Computed values

Sn2PdLaSi (space group I4mm); r2SCAN+rVV10+SOC; computed VBM–CBM gap: 0.00 eV
MgCaSe2 (space group P4/mmm), biaxially strained by -1% in the (100) plane; optB88-vdW; energy relative to the unstrained structure: 1.757 meV per atom; average in-plane normal stress (+ tensile, − compressive): -1.189 GPa